- B-diniobium pentoxide (C2/c, #15): DFT (r2SCAN) static dielectric constant ε0 35 [expt.: Nb2O5 (amorphous): static permittivity 41.4 (ac value)]
- Ga5O7(OH) (P63mc, #186): DFT (r2SCAN) static dielectric constant ε0 12
- Pt2Si (diplatinum silicide) (I4/mmm, #139), at T = 600 K: DFT (r2SCAN) (remark: metallic, and in good metals electrons carry most of the heat; by r2SCAN, their part is 170 W/(m K) at 300 K; the lattice part leaves out scattering by electrons, so may be too high) lattice heat conductivity 7.7 W m⁻¹ K⁻¹, isotopically pure lattice thermal conductivity 7.8 W m⁻¹ K⁻¹, lattice thermal conductivity at a grain size of 100 nm 6.4 W m⁻¹ K⁻¹, phononic thermal diffusivity 3.0 mm²/s, volumetric heat capacity at constant volume 2.62 MJ/(m³ K), heat-capacity-weighted mean anharmonic linewidth relative to frequency (%) 2.7
- SiTe2 (silicon ditelluride) (P21/c, #14), mobile holes (h⁺): HSE06 + spin-orbit coupling thermoelectric power at 900 K and a carrier density of 1e+18 cm⁻³ 620 μV K⁻¹, thermoelectric power at 900 K and a carrier density of 1e+19 cm⁻³ 431 μV K⁻¹, thermoelectric power at 900 K and a carrier density of 1e+20 cm⁻³ 252 μV K⁻¹, thermoelectric power at 900 K and a carrier density of 1e+21 cm⁻³ 118 μV K⁻¹
- C8H10CdK2N2 (C2/c, #15), conduction-band electrons: r²SCAN + spin-orbit coupling thermoelectric power at 900 K and a carrier density of 1e+18 cm⁻³ -769 μV K⁻¹, thermoelectric power at 900 K and a carrier density of 1e+19 cm⁻³ -571 μV K⁻¹, thermoelectric power at 900 K and a carrier density of 1e+20 cm⁻³ -373 μV K⁻¹, thermoelectric power at 900 K and a carrier density of 1e+21 cm⁻³ -178 μV K⁻¹
- orthorhombic-I ZrO2 (Pbca), electrons: HSE06 + spin-orbit coupling peak relaxation-time-normalized power factor at 300 K 16 ×10¹⁰ W/(m K² s), peak relaxation-time-normalized power factor at 600 K 37 ×10¹⁰ W/(m K² s), peak relaxation-time-normalized power factor at 900 K 51 ×10¹⁰ W/(m K² s)
- Li2CrF6 (P21/c): r²SCAN+U and HSE06 highest infrared-active longitudinal optical mode frequency 735 1/cm
- GaRuF6 (R-3, #148), at T = 600 K: DFT (r2SCAN) median mean free path of heat carriers 14 nm, median vg of heat-carrying phonons 3.6 km s⁻¹, median heat-carrier lifetime 3.9 ps
- Hf3GeO8 (P-43m), at 300 K: DFT (r2SCAN) size of cubic forces relative to harmonic forces in per cent for classical thermal motion 11, % of heat-carrying phonon scattering from 4ph processes 5, tunnelling contribution as a percentage of thermal conductivity 6
- Ti7TaC8 (Fm-3m, #225): PBEsol + spin-orbit coupling Tc (μ* = 0.10) 0.17 K, Tc (μ* = 0.16) 0.00 K
- brannerite-type cadmium metavanadate (C2/m, #12), conduction-band electrons: HSE06 + spin-orbit coupling thermoelectric power at 900 K and a carrier density of 1e+18 cm⁻³ -853 μV K⁻¹, thermoelectric power at 900 K and a carrier density of 1e+19 cm⁻³ -654 μV K⁻¹, thermoelectric power at 900 K and a carrier density of 1e+20 cm⁻³ -456 μV K⁻¹, thermoelectric power at 900 K and a carrier density of 1e+21 cm⁻³ -260 μV K⁻¹
- LaPdSbO6 (P312, #149), mobile holes (h⁺): r²SCAN + spin-orbit coupling thermoelectric power at 600 K and a carrier density of 1e+18 cm⁻³ 825 μV K⁻¹, thermoelectric power at 600 K and a carrier density of 1e+19 cm⁻³ 626 μV K⁻¹, thermoelectric power at 600 K and a carrier density of 1e+20 cm⁻³ 428 μV K⁻¹, thermoelectric power at 600 K and a carrier density of 1e+21 cm⁻³ 231 μV K⁻¹
- LaGeSbO6 (P312, #149), at T = 600 K: DFT (r2SCAN) lattice heat conductivity 4.6 W m⁻¹ K⁻¹, isotopically pure lattice thermal conductivity 4.6 W m⁻¹ K⁻¹, lattice thermal conductivity at a grain size of 100 nm 3.7 W m⁻¹ K⁻¹, phononic thermal diffusivity 1.6 mm²/s, volumetric heat capacity at constant volume 2.87 MJ/(m³ K), heat-capacity-weighted mean anharmonic linewidth relative to frequency (%) 2.6
- AgSnSeF (P4/nmm, #129), conduction-band electrons: HSE06 + spin-orbit coupling thermoelectric power at 900 K and a carrier density of 1e+18 cm⁻³ -724 μV K⁻¹, thermoelectric power at 900 K and a carrier density of 1e+19 cm⁻³ -527 μV K⁻¹, thermoelectric power at 900 K and a carrier density of 1e+20 cm⁻³ -330 μV K⁻¹, thermoelectric power at 900 K and a carrier density of 1e+21 cm⁻³ -143 μV K⁻¹
- V2Mo2O11 (R-3m), electrons: HSE06 + spin-orbit coupling thermoelectric power at 600 K and a carrier density of 1e+18 cm⁻³ -659 μV K⁻¹, thermoelectric power at 600 K and a carrier density of 1e+19 cm⁻³ -462 μV K⁻¹, thermoelectric power at 600 K and a carrier density of 1e+20 cm⁻³ -276 μV K⁻¹, thermoelectric power at 600 K and a carrier density of 1e+21 cm⁻³ -141 μV K⁻¹
- Hg3OCl4 (P213, #198): DFT (r2SCAN) (remark: without LO-TO splitting) highest-frequency Γ mode without LO–TO splitting 589 1/cm